Q: What does HISS give for V_N near the Si₃N₄/Si(111) interface (z = 1.2 Å into a-Si₃N₄ (z = 0 at interface 1), bonding neighbors: 3 Si) (remark: one site in one model; one charge is only metastable; the defect moves or rebonds away from this site; the same calculation in HSE06 missed its lab check)?
A: The transition level above valence band of Si (+1/0) is 2.00 eV.

Q: What does DFT (r2SCAN) give for Mo diffusion along the Ru(0001)/N-terminated TiN(111) coincidence interface (16:13 supercell match, relative rotation 13.9°, with the strain (0.3% and 0.3%) applied to TiN) (remark: this method missed its lab check; an idealized interface)?
A: The segregation energy from its most stable site in bulk Ru (negative if bound) is -1.00 eV.

Q: What does rev-vdW-DF2 give for the band of the O-H stretch of hydrogen-bonded OH bonded to two Zn (one mode per cell) at the reacting site before the step O-SiH2(NEt2)* + H2O → O-SiH2(OH)* + HNEt2 (earlier: SiH2(NEt2)2 binds at O-H and loses NEt2 as HNEt2) on a-InGaZnO₄ surface at a coverage of 6.9 OH/nm² (simulation cell of 1.2 nm²) (remark: such values missed their lab check in r2SCAN+rVV10; one small patch, and a learned potential made the glass)?
A: The harmonic wavenumber is 3451 cm-1.

Q: What does HSE06 on r2SCAN geometries give for a Zn atom (bonded to 4 O; 2.57 Å from the defect) at interstitial H (charge +1; as a hydroxyl; nearest metals Zn at 2.3 Å, Zn at 2.3 Å, Zn at 2.6 Å, Zn at 2.6 Å and Zn at 2.7 Å) in amorphous oxide of In and Zn in the atomic ratio 1:5 (remark: such values missed their lab check; a learned potential made the glass; the sign means little, as η is near 1)?
A: The quadrupole coupling C_Q of ⁶⁷Zn is -23.5 MHz.

Q: What does TASK give for O-site C near the a-HfO₂/a-InGaZnO₄ interface (distance from interface 2 into the amorphous InGaZnO₄: 1.0 Å) (remark: one site in one model; a metastable level in HSE06; the glass itself may hold the carrier; the same calculation in HSE06 missed its lab check)?
A: The transition level above valence band of amorphous InGaZnO4 (0/-1) is 2.43 eV.

Q: What does hybrid DFT (HSE06) give for a pair made of N substituting for As and Si substituting for Ga in zinc-blende gallium arsenide (charge 0, spin 1/2, about Cs symmetry, nucleus: Ga with 1 N at 2.14 Å and 3 As at 2.49 to 2.52 Å, 3.3 Å from the atom with the most spin) (remark: this charge is never the stable one; probably depends on the cell's size)?
A: The net spin on the atom (in its Voronoi cell) is 0.040 electrons, the net s spin on the atom (in its PAW sphere) is 0.010 electrons, the net p spin on the atom (in its PAW sphere) is 0.014 electrons and the net d spin on the atom (in its PAW sphere) is 0.001 electrons.

Task: estimate the LAK on r2SCAN geometries result for an O atom (bonded to 2 In and 1 Ga; to 1 In and 2 Ga without the defect; 2.80 Å from the defect) at an O vacancy holding one H (charge +1; as H on metal; the missing O was bonded to 1 In and 2 Ga; nearest metals Ga at 1.6 Å, In at 2.3 Å, Ga at 2.7 Å, Ga at 2.9 Å and Ga at 3.2 Å) in amorphous oxide of In and Ga in the atomic ratio 1:5 (remark: such values missed their lab check; a learned potential made the glass; includes a lasting rearrangement of the glass).
Answer: quadrupole coupling C_Q of ¹⁷O 4.38 MHz

Q: What does harmonic transition-state theory on optB88-vdW//rev-vdW-DF2 give for the reaction CHCCHC* → 2 CHC* on Rh(100) (remark: the same calculation in rev-vdW-DF2 missed its lab check on barriers)?
A: The log10 of the forward rate constant in s⁻¹ (200 °C) is 3.4, the log10 of the forward rate constant in s⁻¹ (300 °C) is 5.2, the log10 of the forward rate constant in s⁻¹ (400 °C) is 6.5 and the log10 of the backward rate constant in s⁻¹ (300 °C, per site at unit coverages) is 2.0.

Q: What does DFT-PBEsol give for the band of the Si-H stretch of SiH bonded to two Ge and Si (one mode per cell) at the reacting site after the step SiH2Cl2(g) → SiHCl2* + H* (at the two atoms of one dimer (bare Si and bare Si)) on clean Si0.5Ge0.5(001)-2×1 (2.5 nm² cell) (remark: not checked against measurements; the product may have lower forms)?
A: The infrared intensity (per cell, field normal to the surface) is 7.9 km/mol.

Task: estimate the RPBE on rescaled r2SCAN geometries result for the defect pair of silicon and off-center chlorine, each replacing one ruthenium atom, in ruthenium (Ru) [P6₃/mmc, no. 194] (96 atoms in the defect-free supercell) (remark: not checked against measurements; may include binding to the vacancy beside Cl; the interaction reaches far, so further shells and periodic images may matter; only an order of magnitude, with no vibrational entropy).
Answer: log10 of the equilibrium pairing constant (the pairs' concentration over the product of the lone atoms', all per host atom, in dilute solution at 100 °C) 4.5 and log10 of the equilibrium pairing constant (the pairs' concentration over the product of the lone atoms', all per host atom, in dilute solution at 400 °C) 2.8

Q: What does DFT (r2SCAN) give for an In atom (bonded to 6 O; 3.61 Å from the defect) at an O vacancy holding one H (charge -1; as H on metal; the missing O was bonded to 1 In, 1 Ga and 1 Zn; nearest metals Zn at 1.5 Å, In at 2.1 Å, Ga at 2.5 Å, Zn at 3.3 Å and Zn at 3.4 Å) in amorphous In-Ga-Zn oxide (In:Ga:Zn = 5:1:3) (remark: such values missed their lab check, which had only other elements; a learned potential made the glass; it may ionize in a larger cell; metals trap two of the electrons, and in HSE06 such forms are almost never as stable as charge +1; the sign means little, as η is near 1)?
A: The quadrupole coupling C_Q of ¹¹⁵In is 119 MHz and the field-gradient asymmetry η is 0.95.

Task: estimate the PBEsol on r2SCAN geometries result for Cd substituting for Nb in diniobium nitride (Nb₂N) [P-31m, no. 162] (remark: not checked against measurements).
Answer: solution energy (against bulk Cd and bulk Nb) 3.18 eV

Q: What does PBEsol on HSE06 geometries give for a substitutional Mn dopant in diamond-cubic germanium [Fd-3m, no. 227] (at the measured lattice, charge -1, spin 2, about Cs symmetry, nucleus: Ge with 4 Ge at 2.43 to 2.45 Å, 4.04 Å from the atom with the most spin)?
A: The net spin on the atom (in its Voronoi cell) is 0.010 electrons.

Q: What does DFT (LDA) give for rock-salt MgO with 2 B for Mg and 1 Mg vacancy in 16 formula units (lowest arrangement found, stress-free, space group Fmm2, pseudocubic axes a ≤ b ≤ c, single domain at 0 K and fixed strain) (remark: the same calculation in r2SCAN+rVV10 missed its lab check; r2SCAN+rVV10 misses the rise in permittivity seen in real (Be,Mg)O films)?
A: The mean static permittivity is 9.29, the static permittivity along a is 8.35, the static permittivity along b is 8.35 and the static permittivity along c is 11.2.

Task: estimate the r2SCAN+rVV10 result for N₂O/fluorinated rutile-SnO₂(110) (F_t 4.7 nm⁻², F_br 4.7 nm⁻²) (0.78 intact molecules per nm²).
Answer: shortest nonbonded distance from adsorbate N to surface Sn 3.55 Å, largest change in N-O bond length on adsorption -0.007 Å and largest change in N-N bond length on adsorption 0.000 Å

Q: What does DFT (r2SCAN) give for a Zn atom (bonded to 5 O; to 4 O without the defect; 3.45 Å from the defect) at an O vacancy with one H 4.6 Å away (charge -1; as H on metal; the missing O was bonded to 3 In and 1 Zn; the metals nearest to the vacant site are In at 1.7 Å, In at 2.3 Å, In at 2.5 Å, In at 2.5 Å and Zn at 3.5 Å) in amorphous In-Zn oxide (In:Zn = 1:1) (remark: such values missed their lab check; a learned potential made the glass; it may ionize in a larger cell; metals trap two of the electrons, and in HSE06 such forms are almost never as stable as charge +1)?
A: The quadrupole coupling C_Q of ⁶⁷Zn is -8.5 MHz and the field-gradient asymmetry η is 0.68.